Q: What does LDA give for ZrSnSe4 [P2/m, no. 10]?
A: The density of states within about 0.2 eV of the Fermi energy is 0.263 states/eV per atom.

Task: estimate the TPSS result for Cu4InBi [P-6m2, no. 187] (at 12 GPa).
Answer: density of states within about 0.2 eV of the Fermi energy 0.301 states/eV per atom

Q: What does PBE give for a sheet of Ge (remark: doubtful)?
A: The density of states within about 0.2 eV of the Fermi energy is 0.184 states/eV per atom.

Task: estimate the r2SCAN result for Ti [Fm-3m].
Answer: density of states within about 0.2 eV of the Fermi energy 1.516 states/eV per atom and average Fermi velocity 3.494 10⁵ m/s

Q: What does PBE give for TiTaSi4 [Amm2, no. 38] (+1.5% biaxial strain in the (001) plane)?
A: The density of states within about 0.2 eV of the Fermi energy is 0.435 states/eV per atom.

Task: estimate the LDA result for AgSnF6 [P-1, no. 2] (-1.5% biaxial strain in the (001) plane).
Answer: density of states within about 0.2 eV of the Fermi energy 0.621 states/eV per atom, E(ε) − E(0) 1.365 meV per atom and average in-plane stress (σ_xx + σ_yy)/2 (tensile > 0) -0.633 GPa

Q: What does PBEsol give for Cu2AuAg [Pmm2, no. 25] (+0.5% biaxial strain in the (001) plane) (remark: doubtful)?
A: The density of states within about 0.2 eV of the Fermi energy is 0.287 states/eV per atom.

Q: What does vdW-DF give for α-LiBi?
A: The density of states within about 0.2 eV of the Fermi energy is 0.364 states/eV per atom, the average Fermi velocity is 11.87 10⁵ m/s, the arithmetic mean of the Voigt and Reuss shear moduli is 9.94 GPa, the Hill Young's modulus E_H is 26.92 GPa, the elastic constant C11 is 66.98 GPa and the elastic constant C12 is 18.44 GPa.

Task: estimate the LDA result for L12 HfRh3 (at 20 GPa).
Answer: density of states within about 0.2 eV of the Fermi energy 0.769 states/eV per atom and average Fermi velocity 4.837 10⁵ m/s

Task: estimate the revPBE result for Sr2HfRuO6 [I4/m] (+1.2% uniaxial strain along [110]).
Answer: density of states within about 0.2 eV of the Fermi energy 0.281 states/eV per atom, spin polarization near the Fermi level -98.86 % and maximum site-projected spin moment 1.347 μ_B

Q: What does PBEsol give for HfTi3Si2Ge2 [Pm, no. 6]?
A: The density of states within about 0.2 eV of the Fermi energy is 0.298 states/eV per atom.

Task: estimate the WC result for L11 PtCu [R-3m] (at 12 GPa).
Answer: density of states within about 0.2 eV of the Fermi energy 0.390 states/eV per atom, average Fermi velocity 7.952 10⁵ m/s and ΔH relative to the CsCl structure type -31.96 meV per atom

Task: estimate the PBE result for TaSi3C2Ge2 [Pm, no. 6] (+1.6% uniaxial strain along [100], other dimensions held).
Answer: density of states within about 0.2 eV of the Fermi energy 0.181 states/eV per atom

Task: estimate the WC result for epsilon-dititanium nitride [P4_2/mnm, no. 136] (-2.4% biaxial strain in the (001) plane).
Answer: density of states within about 0.2 eV of the Fermi energy 0.500 states/eV per atom

Task: estimate the PBEsol result for Pt3NiAl4 [R3, no. 146] (-0.5% biaxial strain in the (0001) plane).
Answer: density of states within about 0.2 eV of the Fermi energy 0.187 states/eV per atom, E(ε) − E(0) 0.690 meV per atom and average in-plane stress (σ_xx + σ_yy)/2 (tensile > 0) -1.645 GPa

Q: What does r2SCAN give for body-centered cubic strontium?
A: The density of states within about 0.2 eV of the Fermi energy is 1.477 states/eV per atom, the average Fermi velocity is 2.979 10⁵ m/s, the arithmetic mean of the Voigt and Reuss shear moduli is 3.32 GPa, the Hill Young's modulus E_H is 9.02 GPa, the elastic constant C11 is 11.00 GPa and the elastic constant C12 is 10.52 GPa.
In the lab, Sr (fcc, Fm-3m) shows a shear modulus of 6.08 GPa (298 K, annealed) and a Young's modulus of 15.69 GPa.

Task: estimate the LDA result for TiReS2Te2 [P-6m2].
Answer: density of states within about 0.2 eV of the Fermi energy 0.845 states/eV per atom, spin polarization near the Fermi level 3.01 % and maximum site-projected spin moment 0.067 μ_B

Q: What does PBE give for CrN (chromium nitride) [P6_3/mmc, no. 194]?
A: The density of states within about 0.2 eV of the Fermi energy is 0.711 states/eV per atom.

Task: estimate the LDA result for Mn3WP2As2 [Pm, no. 6] (+3.6% biaxial strain in the (001) plane).
Answer: density of states within about 0.2 eV of the Fermi energy 0.619 states/eV per atom, spin polarization near the Fermi level -18.00 % and maximum site-projected spin moment 2.001 μ_B

Q: What does r2SCAN give for CdRuPAs [R3m, no. 160]?
A: The density of states within about 0.2 eV of the Fermi energy is 0.683 states/eV per atom and the average Fermi velocity is 4.281 10⁵ m/s.

Task: estimate the PBEsol result for LaB6 (lanthanum hexaboride) [Pm-3m, no. 221].
Answer: density of states within about 0.2 eV of the Fermi energy 0.126 states/eV per atom

Task: estimate the PBEsol result for AlInMnNi [P4/mmm].
Answer: density of states within about 0.2 eV of the Fermi energy 0.541 states/eV per atom, spin polarization near the Fermi level -5.45 % and maximum site-projected spin moment 2.411 μ_B

Q: What does PBEsol give for MnPt2CoB2 [Cm] (+3.6% biaxial strain in the (001) plane, other dimensions held)?
A: The density of states within about 0.2 eV of the Fermi energy is 0.712 states/eV per atom, the spin polarization near the Fermi level is -26.74 %, the maximum site-projected spin moment is 3.114 μ_B, the E(ε) − E(0) is 38.63 meV per atom and the average in-plane stress (σ_xx + σ_yy)/2 (tensile > 0) is 14.56 GPa.

Task: estimate the r2SCAN result for AgIn [P3m1] (+1.6% uniaxial strain along [0001]) (remark: doubtful).
Answer: density of states within about 0.2 eV of the Fermi energy 0.309 states/eV per atom